Computed values

At the HSE06 on r²SCAN geometries level, a Zn atom (bonded to 5 O at 1.94 to 2.43 Å) in amorphous In-Ga-Zn oxide (In:Ga:Zn = 2:1:3) (defect-free, quenched sample 1) (remark: such values missed their lab check; a learned potential made the glass) shows a zinc-67 quadrupolar coupling C_Q of -19.9 MHz.

At the r²SCAN+rVV10 on rescaled rev-vdW-DF2 geometries level, Pt-substituted tetragonal WSi2(112) (Si-terminated, one Si → Pt, site depth 2.5 Å) (remark: the same calculation in rev-vdW-DF2 missed its lab check on pure metals; metastable, as a structure with a displaced host atom lies over 1 eV lower) shows a formation energy of substitutional Pt on the Si site (referenced to the elemental solids) of 1.60 eV and a segregation energy relative to the equivalent site 4.4 Å below the surface (negative if this site is favored) of -0.51 eV.

At the DD-PBE0 on HSE06 geometries level, the Mn_Hf defect in monoclinic hafnia (charge +1, spin 2, about C1 symmetry, nucleus: Mn with 6 O at 1.84 to 2.07 Å, part of the defect and with the most spin) (remark: the ground state is unsure) shows an atomic spin population (Voronoi partitioning) of 3.005 electrons.

At the transition-state theory on optB88-vdW//r²SCAN+rVV10 level, pentakis(dimethylamido)tantalum adsorbed on a full inhibitor layer of bis(dimethylamino)dimethylsilane (bound by SiMe2(NMe2)2 → SiC4H12N* + C2H6N*; 1.3 per nm²) on clean (110) surface of tungsten (1.48 nm² cell) (remark: not checked against measurements; with estimated vibrations) shows a log10 of the first-order rate constant for molecular desorption in s⁻¹ at 150 °C of 10.1 and a log10 of the first-order rate constant for molecular desorption in s⁻¹ at 250 °C of 12.0.

At the r²SCAN+rVV10 level, Ge-doped t-Hf0.5Zr0.5O2 (P42/nmc, 6.25% Ge on cation sites) (clamped to the polar phase's (111) plane at 0% biaxial strain, in its own lowest orientation, one quasi-random Hf15Zr15Ge2O64 cell) shows a cell volume normalised by the number of cation sites of 33.25 Å³ and an average in-plane stress (positive = tensile, negative = compressive) of -0.1 GPa.

According to harmonic transition-state theory on r²SCAN+rVV10//rev-vdW-DF2, SiH4* dissociation into SiH3* and H* on the Si-terminated (112) surface of tetragonal MoSi2 with 14.5 preadsorbed F atoms per nm² (1.24 nm² cell) (remark: the same calculation in rev-vdW-DF2 missed its lab check on clean surfaces' barriers; the surface itself rearranges; the layer rearranges into a higher form than its reference, and a lower one may exist; an adsorbed state may be short-lived; the layer has a lower arrangement that the search missed; the barrier may be too high, as the path starts above the reactants' lowest state; the saddle has no imaginary mode on a rigid slab; may include a further rebuilding of the surface) has a log10 of the backward rate constant in site⁻¹ s⁻¹ at 300 °C and unit coverages of 2.4.

At the ωB97M-V//ωB97X-D3(BJ) level, the product-side complex in the gas-phase protolytic ligand exchange CuCl + HI → CuI + HCl (singlet) (remark: not checked against measurements) shows an enthalpy relative to the separated reactants at 298 K of -108.4 kJ mol⁻¹.

At the DFT (LDA) level, barium-doped tetragonal HfO2 (space group P42/nmc) with Ba on 9.38% of its cation sites and compensating vacancies on 4.69% of its O sites (stress-free, one quasi-random Hf29Ba3O61 cell) (remark: not checked against measurements; the tetragonal cell is distorted, and is tetragonal only on average) shows a theoretical band gap (counting any defect levels) of 4.1 eV.

At the DFT (r2SCAN) level, Co at the Σ27 (115)[1-10] symmetric tilt grain boundary in fcc Cu (one solute atom per 1.00 nm²) (remark: this method missed its lab check) shows a lowest segregation energy, referenced to a substitutional site in bulk Cu (negative values favour segregation) of -0.02 eV.

At the a collision-limit estimate on ωB97M-V//PBE0-D3(BJ) level, the gas-phase reaction BMe3(NHMe2) → BMe3 + HNMe2 (remark: not checked against measurements) shows an upper bound on log10(k∞/s⁻¹) at 200 °C of 11.5 and an upper bound on log10(k∞/s⁻¹) at 300 °C of 12.9.

According to transition-state theory on optB88-vdW//r²SCAN+rVV10, the reaction Hf(OtBu)4 → Hf(OtBu)3* + OtBu* (Hf(OtBu)4 = tetrakis(tert-butoxo)hafnium) at a full inhibitor layer of bis(dimethylamino)dimethylsilane (bound by SiMe2(NMe2)2 → SiC6H17N2* + ½ H2; 1.9 per nm²) on clean (0001) surface of ruthenium (1.57 nm² cell, gas at 10 Pa) (remark: not checked against measurements; from a constrained structure, not a true saddle; the final products' energy is unknown; the inhibitors move aside, over an unknown barrier; with estimated vibrations) has a log10(net TOF / s⁻¹) at 150 °C, without competing reactions of -41.6, a log10(net TOF / s⁻¹) at 250 °C, without competing reactions of -34.7 and a log10(net TOF / s⁻¹) at 350 °C, without competing reactions of -30.0.

At the harmonic transition-state theory on r²SCAN+rVV10//rev-vdW-DF2 level, the reaction Ti(CH3NCH2)(N(CH3)2)* → Ti(N(CH3)2)* + CH3NCH2* on Al-terminated Al3Ti(110) (remark: the same calculation in rev-vdW-DF2 missed its lab check on barriers; may include the slab's own magnetism; the program warned about an electronic state) shows a log₁₀ of the forward rate constant kf (s⁻¹) at 200 °C of -6.1, a log₁₀ of the forward rate constant kf (s⁻¹) at 300 °C of -2.8 and a log₁₀ of the forward rate constant kf (s⁻¹) at 400 °C of -0.5.

At the transition-state theory on r²SCAN+rVV10 level, the reaction [C2H2N3]* + Mo(CO)6 → [C2H2N3]Mo(CO)5* + CO at a full inhibitor layer of 1,2,4-triazole (bound by triazole + OH* → C2H2N3* + H2O; 2.7 per nm²) on amorphous Al2O3 with 7.2×10¹⁴ OH/cm² (1.11 nm² cell, gas at 10 Pa) (remark: not checked against measurements; an unconfirmed saddle; one patch of a glass that a learned potential made; the slab has a lower form; with estimated vibrations) shows a log10(ν / s⁻¹) of the reaction out of the adsorbed state at 250 °C of 12.8 and a common logarithm of the forward reaction rate coefficient (per second, from the adsorbed state) at 250 °C of -3.3.

At the LAK on r²SCAN geometries level, heavily Be-doped GaN (P6₃mc) at a doping level of 9.2×10²⁰ cm⁻³ (2.08% of Ga replaced) (periodic array of neutral dopants, at the undoped r2SCAN lattice, no spin-orbit coupling) (remark: not checked against measurements) shows a hole Fermi energy (Ev − EF) with the acceptors replaced by host atoms and their holes compensated by jellium of 0.133 eV.

According to hybrid DFT (HSE06), the Bi_Ga defect in ZnInGaO4 (indium gallium zinc oxide) in R3m, #160 has a full width at half maximum of the emission band at room temperature for hole capture at charge 0 of 0.58 eV.

At the r²SCAN molecular dynamics level, the recoil ejection of NH from the surface of β-Si3N4(0001) with 6.0 Si-H and 6.0 NH per nm² (kick along the outward normal to the group NH as a whole, which has 2 N-Si bonds to the surface and whose N lies 1.22 Å below the highest atom, 1.50 nm² cell at 0 K, one trajectory after a recoil of 11.21 eV) shows a magnetization integrated over the atomic spheres of the NH at 80.44 fs of 1.23 μ_B and a magnetization integrated over the atomic spheres of the NH at 106.24 fs of 1.27 μ_B.

At the r²SCAN-D4//PBE0-D3(BJ) level, the gas-phase reaction W(NtBu)2(OtBu)2 → W(NtBu)2(OtBu) + OtBu (remark: not checked against measurements) shows a bond-breaking enthalpy at 298 K of 423.6 kJ mol⁻¹.

According to G0W0 from r²SCAN + r²SCAN relaxation energies, the Ni_i defect in Si2ON2 (disilicon dinitride oxide) in Cmc21, #36 (remark: a lower state may be missing; less sure for a partly filled d or f shell; a charge may not be stable; the host's gap may be too narrow; not converged with the cell's size; not checked against measurements) has a (0/-) charge transition level above the VBM of 5.61 eV and a (-/2-) charge transition level above the VBM of 5.81 eV.

At the CCSD(T)//PBE0-D3(BJ) level, the gas-phase reaction TaMe3 → TaMe2 + Me (remark: a ground state's spin is unsure) shows a bond-breaking enthalpy at 298 K of 306.2 kJ mol⁻¹.

At the r²SCAN on HSE06 geometries level, a vacancy of O next to a vacancy of O in cubic Y2O3 in Ia-3 (charge +1, spin 1/2, about C2 symmetry, nucleus: O with 4 Y at 2.24 to 2.32 Å, 4.5 Å from the atom with the most spin, mean of 2 alike) shows an electric quadrupole interaction constant eQV_zz/h of O-17 of -0.67 MHz and an atomic spin population (Voronoi partitioning) of 0.027 electrons.

At the HISS level, Se on C's site in 4H-SiC in P63mc (on the hexagonal site of C, net spin 0 μB at charge +2 and 1 μB at charge +1) (remark: from an extrapolated curve; such barriers missed their lab check, and real ones can be far lower) shows a classical electron capture barrier at charge +2 from the configuration coordinate diagram of 0.11 eV, a nonradiative electron capture barrier in the Marcus approximation, charge state +2 before capture of 0.01 eV and a non-radiative hole-capture barrier by Marcus theory, starting from charge state +1 of 2.23 eV.

According to rev-vdW-DF2, Y_Hf in free-standing monolayer 1T-HfS2 (remark: a shallow level, mostly set by the cell's size; depends on the cell's size; such values missed their lab check) has a (0/-) charge transition level above the VBM of 0.22 eV, a (0/-) charge transition level below the CBM of 1.00 eV and a position of the 0/-1 defect transition level relative to E_vac of -6.30 eV.

According to HSE06 ΔSCF on r²SCAN+rVV10 geometries, a surface O atom (bonded to 2 Ti; 1.2 Å below the surface's top heavy atom; one of 3 alike) of chlorinated rutile TiO2(110), with 2.6 terminal Cl and 2.6 bridging Cl per nm² (remark: its lab check passed, but had no case like this) has an EB(O 1s) (E_vac = 0, calibrated to one experimental line) of 536.36 eV and a binding energy offset of the oxygen 1s photoemission peak from the substrate's own peak of -0.32 eV.

According to DFT (r2SCAN), an O atom (bonded to 2 Ga and 2 Zn; 2.53 Å from the defect) at interstitial H (charge +1; as a hydroxyl; nearest metals Zn at 2.4 Å, Ga at 2.4 Å, Ga at 2.5 Å, Ga at 2.5 Å and Zn at 2.6 Å) in amorphous In-Ga-Zn oxide (In:Ga:Zn = 1:3:6) (remark: such values missed their lab check; a learned potential made the glass; includes a lasting rearrangement of the glass) has a nuclear quadrupole coupling constant C_Q of ¹⁷O of 2.78 MHz and an electric-field-gradient (EFG) asymmetry η of 0.34.